Calculated properties

KNaSr2Cl6 in R3, -1.6% biaxial strain in the (10-10) plane by DFT (LDA) (remark: doubtful) => harmonic average of the effective mass of holes over crystal directions 1.549 m_0
GeSi5 in P-3m1, trigonal, uniaxial [0001] strain of -1% by DFT-r2SCAN => lowest q = 0 optical phonon frequency ν_opt (minus sign if imaginary) 61.61 cm^-1
IrPd in I4_1/amd, tetragonal, lattice fixed to that of IrNi by DFT-HSE06 => calculated band-gap energy 0.00 eV
orthorhombic beryllium silicon nitride in Pna2_1, orthorhombic, (001) biaxial strain, ε = -0.75% by DFT-PBEsol => harmonic average of the effective mass of holes over crystal directions 1.023 m_0, strain energy 1.812 meV/atom, average in-plane normal stress (+ tensile, − compressive) -4.503 GPa
Mo2IrCo2Pt3 in Pmm2 by DFT-r2SCAN => ΔHf -0.19 eV atom⁻¹
KBa2BiO5 in Immm by DFT-PBEsol => ΔHf -1.94 eV atom⁻¹
Mo2N in I41/amd by DFT-PBEsol => D(E) averaged from about 0.2 eV below to about 0.2 eV above EF 0.679 states/eV per atom
SrCu2PbSb2 in P-3m1, trigonal by DFT (LDA) (remark: without LO-TO splitting) => highest Γ-point phonon frequency 203 cm^-1